AgGeInSe₄ [#82]
functional: r2SCAN+rVV10
remark: with a line 83% as strong at 209 cm⁻¹
ν (strongest IR line): 264 1/cm

Ba₄Fe₂I₅Se₄ [#87]
functional: DFT-r2SCAN
remark: with a line 98% as strong at 94 cm⁻¹
ν (strongest IR line): 76 1/cm

Ag2MnSiSe4 [Pc]
functional: DFT-r2SCAN
ν (strongest IR line): 398 1/cm
IR intensity of the strongest mode: 376 km/mol per formula unit
ΣI_IR/V (all modes): 8.26 km/mol per Å³
fraction of the total IR intensity in the strongest line: 23 %
maximum zone-center phonon frequency without the nonanalytic correction: 412 1/cm

ZnFe₂Cl₈ (zinc iron chloride) [#12]
functional: r2SCAN+U+rVV10
ν (strongest IR line): 185 1/cm
IR intensity of the strongest mode: 647 km/mol per formula unit
ΣI_IR/V (all modes): 10.02 km/mol per Å³
fraction of the total IR intensity in the strongest line: 26 %
maximum zone-center phonon frequency without the nonanalytic correction: 316 1/cm